DFT results

We ran MACE-MPA-0 (machine-learned potential) on the (001) face of V6Mo2Mn in C2/m, No. 12 (18.9 Å film) and found that its surface energy per unit area is 3.2 J m-2.